Simulation summary

La₃NbSb₅ [No. 193] by r²SCAN+rVV10 -> formation enthalpy -1.1 eV per atom
Hf₃Co₂RhGa₃ [No. 189] by r²SCAN + spin-orbit coupling -> cobalt orbital moment m_orb for S ∥ c 0.050 μB, Co orbital magnetic moment (spin quantization axis along a) 0.057 μB
ScPd₈Ag₂ [No. 12] by DFT (r2SCAN) -> ⟨V_Bader⟩(Sc) 9.7 Å³, ⟨V_Bader⟩(Pd) 16.4 Å³, ⟨V_Bader⟩(Ag) 15.4 Å³
Sc6Ge2SiTe3 [C2/m] by DFT (r2SCAN) -> interband ε2 at 0.5 eV 4.4, interband ε2 at 0.75 eV 8.9, interband ε2 at 1 eV 15, interband ε2 at 1.25 eV 19, interband ε2 at 1.5 eV 19, interband ε2 at 2 eV 14
Ba₃MgRe₂N₆ [No. 164] by DFT (r2SCAN) -> electron effective mass m* 0.90 m0
TiRhPdSn [I-4m2] by DFT (r2SCAN) -> Pd-site Vzz 1.99 ×10²¹ V/m², EFG asymmetry parameter η at the Pd site 0.00, absolute value of eQV_zz/h at the palladium nucleus 31.7 MHz, max. NQR freq. (Pd) 9.52 MHz, Sn-site Vzz 6.64 ×10²¹ V/m², EFG asymmetry parameter η at the Sn site 0.00
PtC4O2N2H10Cl2 [P-1] by hybrid DFT (HSE06) -> calculated band gap 4.3 eV
UNiAs₂ [No. 129] by DFT (r2SCAN) -> magnitude of the U spin magnetic moment with spin-orbit coupling 1.98 μB
ScIrZn [No. 63] by DFT (r2SCAN) -> elastic constant C11 248 GPa, elastic constant C12 114 GPa, elastic constant C13 127 GPa, elastic constant C22 186 GPa, elastic constant C23 102 GPa, elastic constant C33 192 GPa
BaMo₆O₁₀ [No. 62] by r²SCAN+U -> electron effective mass m* 4.20 m0
VAu₄ [No. 87] by r²SCAN + spin-orbit coupling -> magnetocrystalline anisotropy constant 2.51 MJ/m³, MCA energy 1.3 meV per magnetic atom
Rb₂Pd₂US₄ [No. 12] by DFT (r2SCAN) -> net spin moment 0.0 μ_B/atom
K₂TlUBr₆ [No. 12] by r²SCAN+U shifted to the HSE06 gap -> energy at which direct absorption first reaches 1 per micrometre 3.01 eV, calculated E_onset − Eg 0.11 eV, energy at which direct absorption first reaches 10 per micrometre 3.51 eV, linear absorption coefficient (direct transitions, 589 nm) 0.00 per μm, ideal solar cell efficiency for a 0.5 μm thick absorber with direct absorption only 4.4 %
V₃Fe [No. 223] by DFT (r2SCAN) -> net spin moment 0.0 μ_B/atom
GeSeS [No. 14] by r²SCAN+rVV10 -> elastic constant C44 21.6 GPa, elastic constant C55 5.1 GPa, elastic constant C66 11.4 GPa, elastic constant C15 3.8 GPa, elastic constant C25 -4.0 GPa, elastic constant C35 -5.9 GPa
trirutile lithium hexafluorogermanate by r²SCAN shifted to the HSE06 gap -> static index of refraction (electronic only) 1.42, high-frequency dielectric constant ε∞ 2.01, n(589 nm) 1.42, double refraction at long wavelengths 0.015, double refraction for 589 nm light 0.016, Abbe value 120
Zr₄IrGa [No. 124] by DFT (r2SCAN) -> DOS at the Fermi level (SOC included) 1.16 per eV per atom
L21 Co₂VSi by DFT (r2SCAN) -> interband ε2 at 0.5 eV 14, interband ε2 at 0.75 eV 13, interband ε2 at 1 eV 12, interband ε2 at 1.25 eV 11, interband ε2 at 1.5 eV 11, interband ε2 at 2 eV 8.5
Sr₂Ag₂Al [No. 43] by DFT (r2SCAN) -> Ag 4d electron count per atom (filled states) 9.9, DOS-weighted average of E − EF over occupied Ag 4d states -5.21 eV, Al 3p electron count per atom (filled states) 3.2, DOS-weighted average of E − EF over occupied Al 3p states -1.81 eV
Li₂AuCd₂ [No. 12] by DFT (r2SCAN) -> interband ε2 at 0.5 eV 61, interband ε2 at 0.75 eV 33, interband ε2 at 1 eV 19, interband ε2 at 1.25 eV 14, interband ε2 at 1.5 eV 12, interband ε2 at 2 eV 8.0
LaAuBi2 [P4/nmm] by r²SCAN+rVV10 -> DOS at the Fermi level 0.37 per eV per atom
Ba₃Pt₂Sn₄ [No. 12] by DFT (r2SCAN) -> formation enthalpy -0.8 eV per atom
Sc2MgAl [P4/mmm] by DFT (r2SCAN) -> unscreened plasma frequency 3.39 eV, RMS Fermi velocity 4.04 ×10⁵ m/s, ρ·λ 18.5 ×10⁻¹⁶ Ω m², lowest Drude plasma frequency 3.37 eV, ωp,max 3.39 eV, product of resistivity and electron mean free path along the most favourable axis 17.9 ×10⁻¹⁶ Ω m²
Sr2Pd3InSb4 [P-4m2] by r²SCAN+rVV10 -> ⟨V_Bader⟩(Sr) 19.8 Å³, ⟨V_Bader⟩(Pd) 23.1 Å³, ⟨V_Bader⟩(In) 22.1 Å³, ⟨V_Bader⟩(Sb) 28.0 Å³